{"compound": "silver bismuth ditelluride (AgBiTe₂)", "space_group": "P4/mmm, No. 123", "method": "r²SCAN+rVV10", "formation energy per atom [eV atom⁻¹]": -0.08}
{"compound": "ScLiS₂", "space_group": "P4/mmm, No. 123", "method": "DFT (r2SCAN)", "formation energy per atom [eV atom⁻¹]": -1.91}
{"compound": "La3Yb2Sb3As", "space_group": "P63/mcm", "method": "DFT (r2SCAN)", "formation energy per atom [eV atom⁻¹]": -1.37}
{"compound": "BiSn₂PtBa", "space_group": "I4mm, No. 107", "method": "DFT (r2SCAN)", "formation energy per atom [eV atom⁻¹]": -0.68}
{"compound": "barium nickel tetrafluoride (BaNiF₄)", "space_group": "R3m, No. 160", "method": "DFT (r2SCAN)", "formation energy per atom [eV atom⁻¹]": -3.21}
{"compound": "InHg₂SrTe₄", "space_group": "P222, No. 16", "method": "DFT (r2SCAN)", "formation energy per atom [eV atom⁻¹]": -0.68}
{"compound": "GaPtPa", "space_group": "Pnma, No. 62", "method": "DFT (r2SCAN)", "formation energy per atom [eV atom⁻¹]": -0.91}
{"compound": "SnCo₂Ag₂Se₅", "space_group": "C2, No. 5", "method": "DFT (r2SCAN)", "formation energy per atom [eV atom⁻¹]": -0.30}
{"compound": "Be₄CaSiAs₂", "space_group": "R3̄m, No. 166", "method": "r²SCAN+rVV10", "formation energy per atom [eV atom⁻¹]": -0.38}
{"compound": "WFePb₂O₆", "space_group": "Fm3̄m, No. 225", "method": "DFT (r2SCAN)", "formation energy per atom [eV atom⁻¹]": -1.73}
{"compound": "HfPt₂Ge", "space_group": "P6₃/mmc, No. 194", "method": "DFT (r2SCAN)", "formation energy per atom [eV atom⁻¹]": -0.89}
{"compound": "Al₃FeZr₂", "space_group": "Pmna, No. 53", "method": "DFT-PBE", "formation energy per atom [eV atom⁻¹]": -0.49}
{"compound": "CoSc₃", "space_group": "Cmcm, No. 63", "method": "DFT (LDA)", "formation energy per atom [eV atom⁻¹]": -0.24}
{"compound": "Pa₄ThP₅", "space_group": "I4/m, No. 87", "method": "DFT (r2SCAN)", "formation energy per atom [eV atom⁻¹]": -1.50}
{"compound": "Ir₄VTaMg₂", "space_group": "R3̄m, No. 166", "method": "DFT-PBE", "formation energy per atom [eV atom⁻¹]": -0.46}
{"compound": "WMo4N3", "space_group": "P-6m2", "method": "DFT (r2SCAN)", "formation energy per atom [eV atom⁻¹]": -0.37}